DFT results

| Compound | Symmetry | System | Theory | Remark | E_form [eV] |
|---|---|---|---|---|---|
| YInSe₂ | R3m, no. 160 | neutral O at an interstitial site (Oᵢ), 28-atom cell, chemical potentials of the pure elements | MS-PBEl | doubtful: it includes the strain energy of another functional's geometry | -2.2 |